DFT-HSE06 run on SrMg3SnN4 (strontium magnesium tin nitride) (Cm), +2.25% biaxial strain in the (001) plane finished: longest Sr bond length in the first coordination shell = 2.747 angstrom, out-of-plane strain ε_⊥ for the (001) orientation = -2.359 %
DFT-r2SCAN run on SrSc2O4 (strontium scandium oxide) (Ama2), -0.5% biaxial strain in the (010) plane finished: longest Sr bond length in the first coordination shell = 2.727 angstrom, out-of-plane strain ε_⊥ for the (010) orientation = 0.483 %
DFT-r2SCAN run on intermetallic SrCu2Sn2 (C2/m), +2% uniaxial strain along [001] finished: longest Sr bond length in the first coordination shell = 3.844 angstrom, average Poisson strain = -0.526 %
DFT-PBEsol run on SrCu2O3 (Pmmn) finished: longest Sr bond length in the first coordination shell = 2.624 angstrom
DFT-r2SCAN run on SrCa5O6 (strontium calcium oxide) (C2/m), -1% biaxial strain in the (001) plane finished: longest Sr bond length in the first coordination shell = 2.489 angstrom, out-of-plane strain ε_⊥ for the (001) orientation = 0.596 %
DFT-r2SCAN run on Ru2SrS4O2 (C2), +1% biaxial strain in the (001) plane finished: longest Sr bond length in the first coordination shell = 2.483 angstrom, out-of-plane strain ε_⊥ for the (001) orientation = -1.231 %
DFT-r2SCAN run on Sr3Al2As4 (strontium aluminum arsenide) (C2/c), at 1.5 GPa finished: longest Sr bond length in the first coordination shell = 3.951 angstrom, (V − V_0)/V_0 = -2.844 %
DFT-r2SCAN run on intermetallic BaSrPdAg (Amm2), +1% biaxial strain in the (001) plane finished: longest Sr bond length in the first coordination shell = 3.512 angstrom, out-of-plane strain ε_⊥ for the (001) orientation = -0.974 %
DFT-r2SCAN run on SrHfO3 (Cmcm) finished: longest Sr bond length in the first coordination shell = 2.836 angstrom
DFT-r2SCAN run on Sr5MgO6 (strontium magnesium oxide) (C2/m), +3% biaxial strain in the (100) plane finished: longest Sr bond length in the first coordination shell = 2.739 angstrom, out-of-plane strain ε_⊥ for the (100) orientation = -2.004 %
DFT-r2SCAN run on SrAl2O4 (strontium aluminum oxide) (Pnma), at 10 GPa finished: longest Sr bond length in the first coordination shell = 2.554 angstrom, (V − V_0)/V_0 = -4.724 %
DFT-PBEsol run on SrZn2O3 (strontium zinc oxide) (Immm), -3% biaxial strain in the (001) plane finished: longest Sr bond length in the first coordination shell = 2.622 angstrom, out-of-plane strain ε_⊥ for the (001) orientation = 2.647 %